Simulation summary

With SevenNet-0 (machine-learned potential), we obtain for tungsten on the zirconium site in Hf$_3$Zr$_3$NbN$_8$ (R$\bar{3}$m) (substituted fraction x = 1/6) (remark: doubtful) a ΔE$_{sub}$ of 3.62 eV.